First-principles data

r2SCAN+rVV10 predicts that NH2 on the (101) face of low-cristobalite SiO2 bearing 4.9 single silanol groups per nm² (associative (non-dissociative) adsorption at 0.61 nm⁻²) has a shortest H···N hydrogen-bond distance (surface O-H donor) of 1.70 angstrom and a largest Δd(N-H) on adsorption of -0.004 angstrom.